Computed values

crystal	system	functional	remark	shift in C 1s binding energy from C bonded to 3 H and N in gas-phase Zr(NEtMe)4 (mean over 4 atoms) [eV]
hydroxyl-terminated α-Al2O3(0001) at a bridging OH coverage of 15.3 nm⁻²	C atom (bonded to 3 H and N; one of 4 alike) of intact adsorbed Zr(NEtMe)4, surface concentration Γ = 0.73 nm⁻²	PBEsol ΔSCF on r2SCAN+rVV10 geometries	not checked against measurements	-1.06